Q: What does DFT-HSE06 give for SrCaSc4O8 (space group F-43m) ((110) plane strained biaxially by +2.25%)?
A: The theoretical smallest direct gap is 5.617 eV, the energy relative to the unstrained cell is 10.22 meV/atom and the mean in-plane stress, positive in tension is 5.305 GPa.

Q: What does DFT (LDA) give for CsZnP (space group P63/mmc) (remark: doubtful: the gap is so narrow that the bands may be inverted)?
A: The hole mass (harmonic mean over directions) is 0.180 m_e.

Q: What does DFT-r2SCAN give for LiTcF6 (space group Fm-3m)?
A: The formation energy is -2.44 eV per atom.

Q: What does AM05 give for MgPb2S3 (space group Immm)?
A: The formation energy is -0.81 eV per atom.

Q: What does optB88-vdW give for CuBiSe2 (space group R3m) (remark: without LO-TO splitting)?
A: The highest zone-center phonon is 197 cm⁻¹.

Q: What does DFT-HSE06 give for BaSn2F6 (space group Immm)?
A: The theoretical band gap is 4.58 eV.

Task: estimate the DFT-r2SCAN result for In3AlAs2P2 (space group P3m1).
Answer: lowest optical phonon at the zone centre (negative if imaginary) 42.81 cm⁻¹

Q: What does DFT-PBEsol give for RbC (space group P-62m)?
A: The theoretical band gap is 3.29 eV.